| crystal | case | functional | remark | result |
|---|---|---|---|---|
| clean copper (111) surface | reaction [C5H4N]* + Ru(tmm)(CO)3 → [C5H4N]Ru(tmm)(CO)2* + CO (Ru(tmm)(CO)3 = tricarbonyl(trimethylenemethane)ruthenium) at a full inhibitor layer of pyridine (bound by pyridine → C5H4N* + ½ H2; 4.7 per nm²), supercell area 1.48 nm², p$_{gas}$ = 10 Pa | transition-state theory on rev-vdW-DF2//r2SCAN+rVV10 | not checked against measurements; from a constrained structure, not a true saddle; the final products' energy is unknown; with estimated vibrations | log10 of the net rate per site in s⁻¹, ignoring competing reactions (150 °C) -34.3; log10 of the net rate per site in s⁻¹, ignoring competing reactions (250 °C) -27.9; log10 of the net rate per site in s⁻¹, ignoring competing reactions (350 °C) -23.5 |
| amorphous Al2O3 with 7.2 OH per nm² | reaction C6H6N* + H2 → aniline + H* at a full inhibitor layer of aniline (bound by aniline + OH* → C6H6N* + H2O; 4.5 per nm²), 1.11 nm² cell, gas at 10 Pa | transition-state theory on ωB97M-V//r2SCAN+rVV10 | r2SCAN+rVV10 missed its lab check on layers' densities and losses; one patch of a glass that a learned potential made; the loss may only thin the layer; the slab has a lower form | log10 of the net rate per site in s⁻¹, ignoring competing reactions (150 °C) -19.5; log10 of the net rate per site in s⁻¹, ignoring competing reactions (250 °C) -15.3; log10 of the net rate per site in s⁻¹, ignoring competing reactions (350 °C) -12.4; log10 of the net rate per site in s⁻¹, ignoring competing reactions (450 °C) -10.3 |
| bare Ru(0001) | reaction Ru(tmm)(CO)3 → Ru(tmm)(CO)2* + CO* (Ru(tmm)(CO)3 = tricarbonyl(trimethylenemethane)ruthenium) at a full inhibitor layer of (dimethylamino)trimethylsilane (bound by SiMe3(NMe2) → SiC5H14N* + ½ H2; 1.9 per nm²), less one molecule per cell,, 1.57 nm² cell, gas at 10 Pa | transition-state theory on rev-vdW-DF2//r2SCAN+rVV10 | not checked against measurements; no saddle was found; the product can fall back, so it assumes a further step that takes 1 s; the products lie above the transition state; with estimated vibrations | log10 of the net rate per site in s⁻¹, ignoring competing reactions (150 °C) -4.1; log10 of the net rate per site in s⁻¹, ignoring competing reactions (250 °C) -3.3; log10 of the net rate per site in s⁻¹, ignoring competing reactions (350 °C) -2.8 |
| NH$_2$/NH-terminated amorphous Si$_3$N$_4$ (4.3 NH$_2$/nm², 4.3 NH/nm²) | reaction N-H* + HfCl4 → N-HfCl3* + HCl at a full inhibitor layer of butanoic acid (bound by nPrCOOH + NH2* → C4H7O2* + NH3; 4.3 per nm²), supercell area 1.16 nm², p$_{gas}$ = 10 Pa | transition-state theory on r2SCAN+rVV10 | not checked against measurements; from a constrained structure, not a true saddle; its edge-sharing tetrahedra may be unusually reactive; one patch of a glass that a learned potential made; the slab has a lower form; the true top may be higher; with estimated vibrations | log10 of the net rate per site in s⁻¹, ignoring competing reactions (150 °C) -4.5; log10 of the net rate per site in s⁻¹, ignoring competing reactions (250 °C) -3.8; log10 of the net rate per site in s⁻¹, ignoring competing reactions (350 °C) -3.5 |
| amorphous SiO$_2$ with 4.1×10¹⁴ OH/cm² | reaction O-[C6H15Si]* + MoCl5 → O-MoCl4* + [C6H15Si]Cl at a full inhibitor layer of butyl(dimethylamino)dimethylsilane (bound by SiMe2(nBu)(NMe2) + H* → SiC6H15* + C2H7N; 2.1 per nm²), less one molecule per cell,, supercell area 1.45 nm², p$_{gas}$ = 10 Pa | transition-state theory on HSE06-D3(BJ)//r2SCAN+rVV10 | not checked against measurements; one patch of a glass that a learned potential made; the slab has a lower form; with estimated vibrations | log10 of the net rate per site in s⁻¹, ignoring competing reactions (250 °C) -14.9; log10 of the net rate per site in s⁻¹, ignoring competing reactions (400 °C) -11.9; log10 of the net rate per site in s⁻¹, ignoring competing reactions (550 °C) -9.9 |
| bare TiN(100) slab | reaction BuCN → C5H8N* + H* (by C-H scission, on the surface's metal atoms; BuCN = pentanenitrile), supercell area 1.16 nm², p$_{gas}$ = 10 Pa | transition-state theory on r2SCAN+rVV10 | this method missed its lab check on sticking probabilities; assumes that the H is carried off | log10 of the net rate per site in s⁻¹, ignoring competing reactions (150 °C) -3.2; log10 of the net rate per site in s⁻¹, ignoring competing reactions (250 °C) -2.7; log10 of the net rate per site in s⁻¹, ignoring competing reactions (350 °C) -2.4; log10 of the net rate per site in s⁻¹, ignoring competing reactions (450 °C) -2.1 |
| amorphous TiO$_2$ with 4.1×10¹⁴ OH/cm² | reaction O-H* + MoCl5 → O-MoCl4* + HCl at a full inhibitor layer of 3-hexyne (bound by hexyne + H* → C6H11*; 2.7 per nm²), supercell area 1.46 nm², p$_{gas}$ = 10 Pa | transition-state theory on HSE06-D3(BJ)//r2SCAN+rVV10 | not checked against measurements; from a constrained structure, not a true saddle; one patch of a glass that a learned potential made; with estimated vibrations | log10 of the net rate per site in s⁻¹, ignoring competing reactions (250 °C) 3.1; log10 of the net rate per site in s⁻¹, ignoring competing reactions (400 °C) 2.0; log10 of the net rate per site in s⁻¹, ignoring competing reactions (550 °C) 1.4 |
| clean (001) surface of C54-type TiSi$_2$ | reaction MoCl5 → MoCl4* + Cl* at a full inhibitor layer of acetylacetone (enol) (bound by Hacac → C5H7O2* + H*; 2.6 per nm²), supercell area 1.57 nm², p$_{gas}$ = 10 Pa | transition-state theory on r2SCAN+rVV10 | not checked against measurements; an unconfirmed saddle; each molecule is taken to wait as the bound ion; other bonds change too; the adsorbed precursor is ionized, so this holds only at about one per cell; the inhibitors move aside, over an unknown barrier; the product can fall back, so it assumes a further step that takes 1 s; the slab has a lower form; with estimated vibrations | log10 of the net rate per site in s⁻¹, ignoring competing reactions (250 °C) -0.5; log10 of the net rate per site in s⁻¹, ignoring competing reactions (400 °C) -0.5; log10 of the net rate per site in s⁻¹, ignoring competing reactions (550 °C) -0.6 |
| Co native oxide surface model: wurtzite CoO(0001), 5.7 OH/nm², all bridging | reaction Ru(EtCp)2 → Ru(EtCp)* + EtCp* (Ru(EtCp)2 = bis(ethylcyclopentadienyl)ruthenium), supercell area 1.40 nm², p$_{gas}$ = 10 Pa | transition-state theory on rev-vdW-DF2//r2SCAN+rVV10 | this method missed its lab check on sticking probabilities; a lower path may exist; the product can fall back, so it assumes a further step that takes 1 s; the saddle covers only part of the step; this method nearly closes the oxide's gap; with estimated vibrations | log10 of the net rate per site in s⁻¹, ignoring competing reactions (150 °C) -24.6; log10 of the net rate per site in s⁻¹, ignoring competing reactions (250 °C) -22.6; log10 of the net rate per site in s⁻¹, ignoring competing reactions (350 °C) -21.3; log10 of the net rate per site in s⁻¹, ignoring competing reactions (450 °C) -20.3 |
| clean tungsten (110) surface | reaction [C5H14NSi]* + Mo(MeCp)(CO)2(NO) → MeCp* + [C5H14NSi]Mo(CO)2(NO)* (Mo(MeCp)(CO)2(NO) = dicarbonyl(methylcyclopentadienyl)(nitrosyl)molybdenum) at a full inhibitor layer of (dimethylamino)trimethylsilane (bound by SiMe3(NMe2) → SiC5H14N* + ½ H2; 2.0 per nm²), supercell area 1.48 nm², p$_{gas}$ = 10 Pa | transition-state theory on rev-vdW-DF2//r2SCAN+rVV10 | not checked against measurements; from a constrained structure, not a true saddle; the final products' energy is unknown; with estimated vibrations | log10 of the net rate per site in s⁻¹, ignoring competing reactions (150 °C) -40.2; log10 of the net rate per site in s⁻¹, ignoring competing reactions (250 °C) -33.5; log10 of the net rate per site in s⁻¹, ignoring competing reactions (350 °C) -28.9 |
| amorphous HfO$_2$ with 6.7×10¹⁴ OH/cm² | reaction MoO2Br2 → MoO2Br* + Br*, supercell area 1.19 nm², p$_{gas}$ = 10 Pa | transition-state theory on ωB97M-V//r2SCAN+rVV10 | r2SCAN+rVV10 missed its lab check on sticking probabilities; a lower path may exist; one patch of a glass that a learned potential made; other bonds change too; the product can fall back, so it assumes a further step that takes 1 s; the saddle may be that of another motion; with estimated vibrations | log10 of the net rate per site in s⁻¹, ignoring competing reactions (150 °C) -2.2; log10 of the net rate per site in s⁻¹, ignoring competing reactions (250 °C) -1.7; log10 of the net rate per site in s⁻¹, ignoring competing reactions (350 °C) -1.3; log10 of the net rate per site in s⁻¹, ignoring competing reactions (450 °C) -1.9 |
| Cu$_2$O(100) slab with 5.6 bridge-bonded OH per nm² (native Cu oxide model) | reaction O-H* + Hf(NEtMe)4 → O-Hf(NEtMe)3* + HNEtMe (Hf(NEtMe)4 = tetrakis(ethylmethylamido)hafnium), supercell area 1.43 nm², p$_{gas}$ = 10 Pa | transition-state theory on HSE06-D3(BJ)//r2SCAN+rVV10 | r2SCAN+rVV10 missed its lab check on sticking probabilities; an upper limit; no saddle was found | log10 of the net rate per site in s⁻¹, ignoring competing reactions (150 °C) 4.1; log10 of the net rate per site in s⁻¹, ignoring competing reactions (250 °C) 4.1; log10 of the net rate per site in s⁻¹, ignoring competing reactions (350 °C) 4.0; log10 of the net rate per site in s⁻¹, ignoring competing reactions (450 °C) 4.0 |
| Si(100)-(2×1), with one H on each dimer atom | reaction Si-H* + Hf(MeCp)2Me(OMe) → Si-Hf(MeCp)2Me* + MeOH (Hf(MeCp)2Me(OMe) = methoxo(methyl)bis(methylcyclopentadienyl)hafnium), 1.18 nm² cell, gas at 10 Pa | transition-state theory on ωB97M-V//r2SCAN+rVV10 | r2SCAN+rVV10 missed its lab check on sticking probabilities; a lower path may exist; the saddle may be that of another motion; with estimated vibrations | log10 of the net rate per site in s⁻¹, ignoring competing reactions (150 °C) -12.7; log10 of the net rate per site in s⁻¹, ignoring competing reactions (250 °C) -10.9; log10 of the net rate per site in s⁻¹, ignoring competing reactions (350 °C) -9.7; log10 of the net rate per site in s⁻¹, ignoring competing reactions (450 °C) -8.8 |
| clean platinum (111) surface | reaction HfCp2Cl2 → Hf(C5H5)2Cl* + Cl* (HfCp2Cl2 = dichlorobis(cyclopentadienyl)hafnium), supercell area 1.07 nm², p$_{gas}$ = 10 Pa | transition-state theory on rev-vdW-DF2//r2SCAN+rVV10 | this method missed its lab check on sticking probabilities; a lower, reacted state exists; its electronic state is in doubt; the product can fall back, so it assumes a further step that takes 1 s; the saddle covers only part of the step; the saddle may be that of another motion | log10 of the net rate per site in s⁻¹, ignoring competing reactions (150 °C) -2.5; log10 of the net rate per site in s⁻¹, ignoring competing reactions (250 °C) -4.6; log10 of the net rate per site in s⁻¹, ignoring competing reactions (350 °C) -6.1; log10 of the net rate per site in s⁻¹, ignoring competing reactions (450 °C) -7.1 |
| hydroxylated monoclinic ZrO$_2$ ($\bar{1}$11) surface with a bridging OH density of 4.5 nm⁻² | reaction O-H* + Zr(NMe2)4 → O-Zr(NMe2)3* + HNMe2 (Zr(NMe2)4 = tetrakis(dimethylamido)zirconium) at a full inhibitor layer of (dimethylamino)trimethylsilane (bound by SiMe3(NMe2) + H* → SiC3H9* + C2H7N; 3.0 per nm²), supercell area 1.33 nm², p$_{gas}$ = 10 Pa | transition-state theory on r2SCAN+rVV10 | not checked against measurements; a higher saddle may lie on the way; no saddle was found; the products lie above the transition state; with estimated vibrations | log10 of the net rate per site in s⁻¹, ignoring competing reactions (150 °C) -41.5; log10 of the net rate per site in s⁻¹, ignoring competing reactions (250 °C) -35.0; log10 of the net rate per site in s⁻¹, ignoring competing reactions (350 °C) -30.5 |
| clean molybdenum (110) surface | reaction Mo(CO)6 → Mo(CO)5* + CO* at a full inhibitor layer of trimethylamine (bound by NMe3 → C3H8N* + ½ H2; 3.3 per nm²), less one molecule per cell,, supercell area 1.54 nm², p$_{gas}$ = 10 Pa | transition-state theory on r2SCAN+rVV10 | not checked against measurements; from a constrained structure, not a true saddle; the inhibitors move aside, over an unknown barrier; with estimated vibrations | log10 of the net rate per site in s⁻¹, ignoring competing reactions (150 °C) 4.2; log10 of the net rate per site in s⁻¹, ignoring competing reactions (250 °C) 4.2; log10 of the net rate per site in s⁻¹, ignoring competing reactions (350 °C) 4.1 |
| amorphous Ta$_2$O$_5$ with 4.7×10¹⁴ OH/cm² | reaction MoCl5 → MoCl4* + Cl* at a full inhibitor layer of acetic acid (bound by AcOH + OH* → C2H3O2* + H2O; 3.9 per nm²), less one molecule per cell,, supercell area 1.27 nm², p$_{gas}$ = 10 Pa | transition-state theory on optB88-vdW//r2SCAN+rVV10 | not checked against measurements; in the adsorbed product the ligand only bridges to the surface; one patch of a glass that a learned potential made; the product can fall back, so it assumes a further step that takes 1 s; the slab has a lower form; with estimated vibrations | log10 of the net rate per site in s⁻¹, ignoring competing reactions (250 °C) -7.1; log10 of the net rate per site in s⁻¹, ignoring competing reactions (400 °C) -5.9; log10 of the net rate per site in s⁻¹, ignoring competing reactions (550 °C) -7.0 |